alpha-Al2O3 (R-3c), Y on Al's site next to Zn on Al's site, charge 0, spin 1/2, about C1 symmetry, nucleus: O with 2 Al at 1.83 to 1.90 Å, 1 Zn at 2.05 Å and 1 Y at 2.10 Å, 2.3 Å from the atom with the most spin
functional: DFT-HSE06
isotropic hyperfine parameter a for ¹⁷O: -42.8 MHz
¹⁷O anisotropic hfi parameter (A∥ − a)/2: -30.1 MHz
¹⁷O NQCC: 3.48 MHz
nuclear quadrupole coupling asymmetry η: 0.73
Voronoi atomic spin population ρ: 0.176 electrons
s-orbital spin population in the atom's PAW sphere: 0.007 electrons

molybdenum silicide (MoSi2) (P6_222), C40, tension ∥ [10-10], all other σ_ij = 0
functional: RPBE
remark: treated as a metal, though r2SCAN gives it a small gap
tensile stress (true) at 1% extension: 3.40 GPa
tensile stress (true) at 2.5% extension: 7.85 GPa
tensile stress (true) at 5% extension: 13.8 GPa
tensile stress (true) at 7.5% extension: 18.1 GPa
tensile stress (true) at 10% extension: 20.9 GPa
tensile stress (true) at 12.5% extension: 22.2 GPa

monoclinic ZrO2 (P2_1/c), Cl_{O}–Y_{Zr} center, charge -1, spin 1/2, on the O site with 3 Zr at a mean 2.09 Å, about C1 symmetry, nucleus: Zr with 7 O at 2.00 to 2.34 Å, 3.29 Å from the atom with the most spin
functional: r2SCAN on HSE06 geometries
remark: hardly checked against measurements for such a metal; much of the isotropic part may be the PAW potential's error; the isotropic part is numerically unsure by about 3 MHz; the orbital term is left out, and may be large; the isotropic part lacks core polarization; in a test radical the isotropic part was over 25% off the all-electron value
⁹¹Zr Fermi contact term A_iso: 4.72 MHz

clean Co(0001), C atom (bonded to H and 2 C, and to 3 Co of the surface) of intact adsorbed Pt(MeCp)Me3, coverage = 1.19/nm2
functional: r2SCAN on r2SCAN+rVV10 geometries
remark: at best metastable, as a reacted form is lower
ground-state Bader charge of C: -0.25 e
final-state partial charge on C from Bader analysis, including the charge of the core hole: -1.20 e
Bader electrons gained by the adsorbate upon core-hole creation (overestimates the charge transfer): 0.79

wurtzite GaN (P63mc), Mn on Ga's site next to interstitial Li, charge 0, spin 5/2, about Cs symmetry, nucleus: Ga with 4 N at 1.90 to 2.02 Å and 1 Li at 2.33 Å, 3.42 Å from the atom with the most spin, mean of 2 alike
functional: PBEsol on HSE06 geometries
remark: the isotropic part lacks core polarization
isotropic hyperfine parameter a(⁶⁹Ga): 18.0 MHz
dipolar hyperfine coupling T(⁶⁹Ga) (A∥ = A_iso + 2T): 0.76 MHz

monoclinic HfO2 (P2_1/c), Si_{Hf}–N_{i} center, charge +2, spin 1/2, about C1 symmetry, nucleus: Hf with 7 O at 2.01 to 2.31 Å, 3.18 Å from the atom with the most spin
functional: DFT-HSE06
remark: the isotropic part lacks core polarization
smallest-magnitude principal value of the ¹⁷⁷Hf hyperfine tensor: 18.5 MHz
¹⁷⁷Hf principal hyperfine coupling constant (middle by magnitude): 18.9 MHz
largest-magnitude principal value of the ¹⁷⁷Hf hyperfine tensor: 27.0 MHz

Si0.5Ge0.5(100) with Si–OH and Ge–H on every dimer, alternating sides along the dimer row, surface Ge atom (bonded to H and 3 Ge; 2.8 Å below the adsorbate-free surface's top heavy atom) beside reacted F2 (split into 2 × F (on Si)), coverage = 0.82/nm2
functional: PBEsol ΔSCF on r2SCAN+rVV10 geometries
remark: one random arrangement of the alloy; a 3p hole stands in for the 3d one; other products may be lower
Ge 3d5/2 binding energy (referenced to the vacuum level of the adsorbate-free surface, calibrated to one measured line): 33.29 eV
Ge 3d5/2 binding energy shift relative to the substrate peak: -0.08 eV

MgZnO2(Pmc21):W_Mg 6.25%, 1.3×10²¹ cm⁻³, ordered (non-random) alloy, ordered array of neutral dopants, undoped-host r2SCAN cell, site point group Cs, SOC off
functional: DFT-r2SCAN
remark: not checked against measurements; another form is close in energy, and other methods may prefer it; one dopant per cell can't show mixed charge states
number of free carriers per dopant atom in the host bands: 0.00